Simulation summary

We ran r²SCAN on half-Heusler HfPtSn and found that its q_Bader(Pt) is -2.01 e.